compound  symmetry  functional  result
LaNiAl  C2/m  DFT-r2SCAN  C11 104 GPa; C12 51.9 GPa; C13 31.9 GPa; C22 141 GPa; C23 45.6 GPa; C33 121 GPa
CaAg2GeSi  I4mm  DFT-r2SCAN  C11 132 GPa; C12 36.4 GPa; C13 59.2 GPa; C33 141 GPa; C44 41.8 GPa; C66 29.3 GPa
Sb<sub>3</sub>Te<sub>2</sub>Se<sub>2</sub>  C2/m, No. 12  r2SCAN+rVV10  C44 9.1 GPa; C55 18.2 GPa; C66 11.6 GPa; C15 -2.5 GPa; C25 2.0 GPa; C35 9.2 GPa
BaNiPtAl<sub>5</sub>  Imm2, No. 44  DFT-r2SCAN  C44 45.1 GPa; C55 49.9 GPa; C66 76.8 GPa
SrBi(BO3)2  C2/c  DFT-r2SCAN  C44 24.0 GPa; C55 27.2 GPa; C66 72.1 GPa; C15 18.2 GPa; C25 3.6 GPa; C35 16.5 GPa
LuCoSi  Pnma, No. 62  DFT-r2SCAN  C11 236 GPa; C12 46.4 GPa; C13 84.1 GPa; C22 235 GPa; C23 94.4 GPa; C33 174 GPa
Ti<sub>4</sub>WIr<sub>3</sub>  I4/mmm, No. 139  DFT-r2SCAN  C11 371 GPa; C12 165 GPa; C13 156 GPa; C33 419 GPa; C44 99.9 GPa; C66 35.2 GPa
RbSnS<sub>4</sub>  P2<sub>1</sub>/c, No. 14  r2SCAN+rVV10  C11 36.8 GPa; C12 15.8 GPa; C13 14.7 GPa; C22 70.6 GPa; C23 16.6 GPa; C33 23.5 GPa